compound & space group & functional & states at the Fermi level [per eV per atom] \\
\hline
tetragonal Ru$_{3}$V$_{2}$Zr & P4/mmm, no. 123 & r2SCAN & 0.77 \\